First-principles data

Crystal, Case, Method, Remark, Result
amorphous Al63Si32Ti5 oxide, -, r2SCAN+rVV10, a learned potential made the glass; this method failed its lab check; its conductivities tend to be low, "thermal conductivity (Allen-Feldman, 600 K) 1.39 W m⁻¹ K⁻¹"
amorphous silicon aluminum zirconium oxide (Si0.64Al0.2Zr0.16O1.9), -, r²SCAN, a learned potential made the glass, DC dielectric constant 5.610
amorphous Ti-Sc-O (cation ratio Ti:Sc = 88:12), -, r2SCAN+rVV10, a learned potential made the glass, specific heat capacity in the harmonic approximation at 100 K 0.238 J/(g K); specific heat capacity in the harmonic approximation at 150 K 0.393 J/(g K); specific heat capacity in the harmonic approximation at 200 K 0.517 J/(g K); specific heat capacity in the harmonic approximation at 250 K 0.611 J/(g K); specific heat capacity in the harmonic approximation at 300 K 0.680 J/(g K); specific heat capacity in the harmonic approximation at 400 K 0.769 J/(g K)
amorphous La2O3, titanium substitutional on lanthanum (Ti_La), HSE, this method missed its lab check; a learned potential made the glass, "σ of the vertical level E − EV over sites, q = 0 → +1 0.39 eV; σ of the vertical level E − EV over sites, q = -1 → 0 0.23 eV"
amorphous CaMgSi2O6, -, r2SCAN+rVV10, a learned potential made the glass, mass per unit volume 2.77 g/cm³
"Bi2O3–Ta2O5–ZrO2 glass (31.5 mol% Bi2O3, 29.8 mol% Ta2O5, 38.7 mol% ZrO2)", -, r2SCAN+rVV10, a learned potential made the glass; this method failed its lab check; its conductivities tend to be low, thermal conductivity at 300 K from Allen-Feldman theory 0.660 W m⁻¹ K⁻¹; heat diffusivity at 300 K 0.295 mm²/s
amorphous Zr2Al2O7, -, r2SCAN+rVV10, a learned potential made the glass, k_min(300 K) in the Cahill-Pohl model 1.2 W m⁻¹ K⁻¹; high-T Cahill-Watson-Pohl minimum thermal conductivity 1.4 W m⁻¹ K⁻¹; longitudinal sound velocity 6.50 km s⁻¹; transverse sound velocity vt 3.42 km s⁻¹
amorphous As30Ge20Te39S11, -, r2SCAN with HSE06's shift, "a learned potential made the glass; this method failed a lab check: Tauc gap, between like materials", calculated optical band gap Eg from the Tauc plot 0.765 eV